DFT results

Q: What does r2SCAN meta-GGA give for intermetallic Au4Zn5 (I4/mmm)?
A: The volume is 15.5 Å³ per atom.